orthorhombic Mo2CoB2 (No. 71), (100) surface plane, t_film = 6.3 Å
functional: HSE
computed E_gap: 0.00 eV

monoclinic InGaS3 (No. 9)
functional: TPSS
remark: doubtful
direction-averaged hole mass mh (harmonic mean): 0.955 m₀

Mg3Zr4 (I4/mmm), (001) surface, 16.9 Å film
functional: GGA-PBEsol
E_surf: 0.96 J m⁻²

orthorhombic Ti4TaV3Si8 (No. 25), neutral vanadium antisite on the titanium site (site 4 of 4), 32-atom cell, chemical potentials of the pure elements
functional: rev-vdW-DF2
remark: doubtful: it includes the strain energy of another functional's geometry
ΔEf: 0.49 eV

cubic RuSe2 (No. 205), (001) surface plane, t_film = 12.0 Å
functional: PET-MAD-S 1.6 (machine-learned potential)
E_surf: 1.06 J m⁻²

TaW2Mo (P4mm), (110) surface, 9.0 Å film
functional: WC
DOS within ~0.2 eV of EF: 0.696 states/eV per atom

trigonal CsCdTlCl6 (No. 149)
functional: r2SCAN+D3(BJ)-ATM
computed minimum direct band gap: 2.927 eV

cubic V3W5 (No. 229), zirconium on the tungsten site (next to 8 W), 1/20 substitution
functional: r2SCAN-L
DOS within ~0.4 eV of EF: 0.766 states/eV per atom

FeCo4, (0001) film, about 8 Å thick ({111} on the underlying cubic axes), with Ni for the outermost Co
functional: vdW-DF2
magnetization M: 1.67 μB per atom

orthorhombic RuRhAl12 (No. 38)
functional: GGA-PBEsol
DOS within ~0.4 eV of EF: 0.321 states/eV per atom

tetragonal Si5C (No. 115), sulfur on the carbon site, 1/8 substitution
functional: r²SCAN
substitution energy E_sub: -0.30 eV

hexagonal HfCu2 (No. 191), (11-20) surface plane, t_film = 10.6 Å
functional: GGA-PBEsol
work function φ: 4.35 eV